crystal & symmetry & system & theory & remark & formation energy [eV/atom] & experiment \\
\hline
Ru2CoAl3 & P4/mmm & - & DFT-LDA & doubtful: it includes the strain energy of another functional's geometry & -0.62 & - \\
Al2 In3 N2 Sb3 & R3m & - & r²SCAN & - & 0.01 & - \\
C2 F6 Se1 & P2$_1$/m & - & rev-vdW-DF2 & - & -1.20 & - \\
SrPbCuO2F2 & Cmcm & - & SevenNet-0 (machine-learned potential) & - & -2.04 & - \\
Pt2 Y1 Zr1 & P4/mmm & - & HSE & doubtful: it includes the strain energy of another functional's geometry & -1.22 & - \\
ordered Y$_2$Si$_{0.5}$Ge$_{0.5}$Se & Cmmm & - & GGA-PBEsol & - & -1.43 & - \\
La4 O3 & I4/mmm & - & GGA-PBEsol & - & -2.52 & - \\
Sr2NiI & P21/m & - & HSE & doubtful: it includes the strain energy of another functional's geometry & -0.70 & - \\
Nb1 S2 & Pa$\bar{3}$ & - & HSE06+D3(BJ) & - & -0.81 & Nb1 S2 (phase not stated): formation enthalpy = -356 kJ/mol (298.15 K) \\
C14H4O12 & P-1 & - & HSE06+D3(BJ) & doubtful: it includes the strain energy of another functional's geometry & -0.20 & - \\
Hf3SiO & Cmcm & - & GGA-PBEsol & - & -1.54 & - \\
Sc3AlIn2F14 & Imm2 & - & GGA-PBEsol & - & -3.34 & - \\
Bi1 Pd5 Zn1 & P4/mmm & - & r²SCAN+rVV10 & doubtful: it includes the strain energy of another functional's geometry & -0.29 & - \\
V2Cr2C3 & C2/m & - & MS2 & doubtful: it includes the strain energy of another functional's geometry & -0.21 & - \\
Sb2GaP2As & Imm2 & - & GGA-PBEsol & - & 0.21 & - \\
Ga1 Ni2 V1 & P4/mmm & - & MS2 & - & -0.29 & - \\
Co1 In1 Ni2 Sb1 & P3m1 & - & PET-OMat-S (machine-learned potential) & - & -0.02 & - \\
Cd2 Mg1 N4 W1 & I$\bar{4}$2m & - & PET-MAD-S 1.6 (machine-learned potential) & - & -0.41 & - \\
Li1 O6 Ra2 Re1 & Fm$\bar{3}$m & - & revTPSS & - & -2.27 & - \\
Ag2 Ge1 S2 Se2 Sr1 & P1 & ordered P1 structure with 56% unlike-atom pairs & r²SCAN & - & -0.84 & - \\
As2 O6 Ra1 & P$\bar{3}$1m & - & r²SCAN & - & -1.92 & - \\
Ba2 Ge1 O6 Ta1 & P4/mmm & - & optB86b-vdW & doubtful: it includes the strain energy of another functional's geometry & -2.84 & - \\
YFe3 & R-3m & - & SevenNet-l3i5 (machine-learned potential) & - & -0.14 & - \\
GeF4 & C2/c & - & r²SCAN+D3(BJ) & - & -2.50 & - \\